PBEsol predicts that neutral iridium on the zirconium site (14-fold site) in ZrIr [P2_1/m] (cell size N_atoms = 32) has an average DOS within approximately ±0.4 eV of the Fermi level of 0.555 states/eV per atom.